Compound & Symmetry & Case & Method & Remark & Result \\
\hline
gas-phase dissociative ionization e⁻ + SiCl(NMe2)2 → SiCl(NMe2)⁺ + NMe2 + 2 e⁻ & - & - & B2GP-PLYP-D3(BJ)//ωB97X-D3(BJ) & not checked against measurements & thermochemical threshold energy at 0 K 10.43 eV \\
monoclinic zirconium oxide & - & Zr-site Mg, charge -1, spin 1/2, about C1 symmetry, nucleus: Mg with 6 O at 2.02 to 2.23 Å, part of the defect, 2.18 Å from the atom with the most spin & DD-PBE0 on HSE06 geometries & this charge is never the stable one & quadrupole coupling eQVzz/h of ²⁵Mg 4.94 MHz; net spin on the atom (in its Voronoi cell) -0.004 electrons \\
additional molybdenum atom in the amorphous Nb$_2$O$_5$ matrix & - & defect charge 0, energetically preferred site of each cell, arithmetic mean over cells & r2SCAN meta-GGA & a learned potential made the glass & Bader charge of Mo 1.52 e; net spin moment 0 μB \\
amorphous In-Ga-Zn-O (In:Ga:Zn = 3:2:1) & - & O atom (bonded to 3 In and 1 Ga; 3.38 Å from the defect) at an O vacancy holding one H (charge +1; as H on metal; the missing O was bonded to 2 In and 2 Ga; nearest metals In at 2.0 Å, Ga at 2.3 Å, In at 2.3 Å, Ga at 2.4 Å and In at 2.9 Å) & r2SCAN meta-GGA & not checked against measurements; a learned potential made the glass; without the cell's charged background, about 0.2 eV higher per unit of positive charge; with the core hole its sign may differ & initial-state O 1s binding-energy shift (relative to its element's mean in the defect-free film) 0.39 eV; initial-state O 1s binding-energy shift (relative to the same atom without the defect) 0.09 eV \\
interstitial H in amorphous In-Ga-Zn oxide (In:Ga:Zn = 1:3:2) & - & 168-atom sample no. 7 & r2SCAN meta-GGA & a learned potential made the glass; not checked against measurements & mean energy over all O sites, relative to the most stable form found (charge +1) 0.77 eV; standard deviation of the energy over all O sites (charge +1) 0.36 eV \\
reaction Al(N(CH3)2)2(dmap)* → Al(N(CH3)2)(dmap)* + N(CH3)2* on Al/Ni-terminated NiAl(110) & - & dmap: 1-dimethylamino-2-propoxide & rev-vdW-DF2 & - & Al-N distance in the transition state (breaking bond) 2.66 Å; magnitude of the transition state's imaginary frequency (rigid slab) 48 cm-1; net Bader charge on the adsorbate in the transition state -0.51 e; zero-point correction to the forward barrier 0.02 eV \\
a-Ga-Zn-O (cation ratio Ga:Zn = 1:5) & - & Zn atom (with a share of the trapped electrons; neighbours O at 1.88 and 2.07 Å; nearest metal Zn at 2.54 Å; 4.51 Å from the defect) at interstitial H (charge -1; as a hydroxyl; nearest metals Zn at 2.4 Å, Zn at 2.4 Å, Zn at 2.6 Å, Zn at 2.6 Å and Zn at 3.3 Å) & r2SCAN meta-GGA & a learned potential made the glass; it may ionize in a larger cell; metals trap two of the electrons, and in HSE06 such forms are almost never as stable as charge +1; includes a lasting rearrangement of the glass & gain of s electrons in the atom's sphere (relative to the same atom without the defect) 0.07 \\
CrO$_2$⁻ + O dissociation channel of electron attachment to an isolated CrO$_3$ molecule & - & - & r2SCAN-D4//ωB97X-D3(BJ) & not checked against measurements; the double hybrid and the other functionals disagree & thermochemical threshold energy at 0 K 2.50 eV \\
gas-phase EI fragmentation pathway RuCl₂(CO)₃ + e⁻ → [RuCl₂(CO)₂]⁺ + CO + 2e⁻ & - & - & B2GP-PLYP-D3(BJ)//ωB97X-D3(BJ) & not checked against measurements; a ground state's spin is unsure & thermochemical threshold energy at 0 K 10.86 eV \\
amorphous Al2O3 with 7.2 OH per nm² & - & N atom (bonded to H and 2 C, and to Al of the surface) of intact adsorbed HNMe2, coverage 0.90 per nm² & r2SCAN ΔSCF on r2SCAN+rVV10 geometries & one small patch, and a learned potential made the glass; the surface is metastable, as it has a lower form & core-level N 1s binding energy (from the vacuum level of the adsorbate-free surface, calibrated to one measured line) 405.89 eV \\
c-Ge (Fd-3m) at a substitutional Ga doping level of 8.1×10²⁰ cm⁻³ (atomic fraction 1.85%) & - & neutral dopants in a periodic supercell, undoped r2SCAN lattice parameters, without SOC, CBM taken at L & HSE06 on r2SCAN geometries & not checked against measurements & number of free holes per dopant 1 \\
gas-phase dissociative electron attachment e⁻ + SiH(OMe)3 → SiH(OMe)2 + OCH3⁻ & - & - & r2SCAN-D4//ωB97X-D3(BJ) & not checked against measurements & thermochemical threshold energy at 0 K 3.47 eV \\
Ge & Fd-3m & Frank partial of vacancy type, Burgers vector 1/3⟨111⟩, line along ⟨110⟩, fault plane (111), lowest core structure found, dipole array with cores 16 Å apart & r2SCAN meta-GGA & not checked against measurements; the cell has little or no gap, so it may not be converged; a split core, whose energy depends on the cell & core energy (core radius b) 0.617 eV/Å; line energy (core, elastic and stacking fault parts) 0.860 eV/Å \\
amorphous Ga$_2$O$_3$ (a-Ga$_2$O$_3$) & - & O atom (bonded to 3 Ga; to 4 Ga without the defect; 2.45 Å from the defect) at interstitial H (charge -1; as H on metal; nearest metals Ga at 1.6 Å, Ga at 1.7 Å, Ga at 2.5 Å, Ga at 2.6 Å and Ga at 3.2 Å) & r2SCAN meta-GGA & not checked against measurements; a learned potential made the glass; usually not the lowest form at this charge; without the cell's charged background, about 0.2 eV higher per unit of positive charge; with the core hole its sign may differ & initial-state O 1s binding-energy shift (relative to its element's mean in the defect-free film) -0.05 eV; initial-state O 1s binding-energy shift (relative to the same atom without the defect) -0.36 eV \\
zinc-blende BP & F-43m & Mo on B's site, charge -1, no free-carrier scattering & HSE06 (partly with r2SCAN force constants) + T-matrix and Boltzmann transport & the same calculation in r2SCAN missed its lab check on dopants that give free carriers; from a small supercell, whose images affect the defect strongly & threshold defect concentration (lowering the lattice thermal conductivity at 300 K by 10%) 1e+18 cm⁻³; threshold defect concentration (lowering the lattice thermal conductivity at 300 K by 50%) 2.3e+19 cm⁻³ \\
an isolated pair of neutral Tc and Au atoms & - & lowest electronic state found, relative to the separate atoms & scalar-relativistic LDA & not checked against measurements & interaction energy (1.5 Å apart) 23.81 eV; interaction energy (1.6 Å apart) 14.25 eV; interaction energy (1.8 Å apart) 3.579 eV; interaction energy (2 Å apart) -0.853 eV; interaction energy (2.2 Å apart) -2.687 eV \\
freestanding (101)-oriented Hf$_{0.5}$Zr$_{0.5}$O$_2$ thin film 10 cation layers thick, cut from the ferroelectric orthorhombic Pca2_1 phase & - & c-axis polarization, alternating hafnium and zirconium planes, uncovered surfaces & LDA on r2SCAN+rVV10 geometries & not checked against measurements & energy of the crystal that it was cut from relative to the bulk monoclinic (P21/c) phase 43.3 meV per cation; vacuum level at the polarization's positive face minus that at its negative face -2.54 eV \\
CH$_3$CHC(O)CHCHC* + O* → CH$_2$CHC(O)CHCHC* + OH* step on the (211) surface of Rh & - & - & RPBE//rev-vdW-DF2 & not checked against measurements & reaction energy (each species adsorbed separately) -0.27 eV \\
decomposition AlI$_3$* → AlI$_2$* + I* over Al-terminated γ-TiAl(110) & - & - & harmonic transition-state theory on r2SCAN+rVV10//rev-vdW-DF2 & the same calculation in rev-vdW-DF2 missed its lab check on barriers; it probably has a faster way to split; no saddle was found on the path; the slab's lower magnetic state isn't used; a reactant or product has no intact minimum & log10 of the backward rate constant in s⁻¹ (300 °C, per site at unit coverages) 12.5 \\
amorphous InGaZnO4 (cooled at 270 K/ps) & - & O atom (neighbours Ga at 1.82 Å (which has 4 O), In at 2.10 Å (5 O), In at 2.25 Å (6 O); 2.72 Å from the defect) at interstitial H (charge -1; as H on metal; nearest metals In at 1.8 Å, In at 1.9 Å, In at 2.6 Å, Zn at 3.2 Å and In at 3.6 Å) & LAK on r2SCAN geometries & such values missed their lab check; a learned potential made the glass; usually not the lowest form at this charge & quadrupole coupling C_Q of ¹⁷O 3.70 MHz; field-gradient asymmetry η 0.34 \\
the gas-phase reaction GeMe3(nPr) → GeHMe3 + propene & - & - & transition-state theory on PBE0-D3(BJ) & not checked against measurements & log10 of the high-pressure rate constant in s⁻¹ (200 °C) -27.3; log10 of the high-pressure rate constant in s⁻¹ (300 °C) -20.1; log10 of the high-pressure rate constant in s⁻¹ (400 °C) -15.1 \\
aluminum nitride & - & Al-site Ti, zero charge, 1 unpaired e⁻, directional avg. & HSE06 (partly with r2SCAN force constants) + T-matrix and Boltzmann transport & the same calculation in r2SCAN missed its lab check; leaves out scattering by the defect's spin or reorientation & lattice thermal conductivity at 300 K (1e17 defects/cm³) 339 W/(m K); lattice thermal conductivity at 300 K (1e18 defects/cm³) 334 W/(m K); lattice thermal conductivity at 300 K (1e19 defects/cm³) 293 W/(m K); lattice thermal conductivity at 300 K (1e20 defects/cm³) 180 W/(m K); lattice thermal conductivity at 300 K (1e21 defects/cm³) 70.7 W/(m K) \\
a-HfO$_2$ with 6.7 OH/nm² & - & reaction O-H* + ZrCp(NMe2)3 → O-Zr(C5H5)(NMe2)2* + HNMe2 (first ligand exchange), 1.19 nm² supercell & r2SCAN+rVV10 & one patch of a glass that a learned potential made; other bonds change too & zero-point correction to the reaction energy (from the separated reactants to the separated products) 0.03 eV \\
ruthenium aluminide & Pm$\bar{3}$m, cubic & substitutional Sc on the Ru sublattice at an anti-phase boundary on (110), fault vector 1/2[1$\bar{1}$1], slid laterally off the ideal configuration & r2SCAN meta-GGA & - & distance from Sc to its nearest atom (on the site nearest the fault plane) 2.662 Å; Bader charge of Sc (far from the fault) 1.42 e; distance from Sc to its nearest atom (far from the fault) 2.763 Å; relaxation volume (far from the fault) 8.7 Å³ \\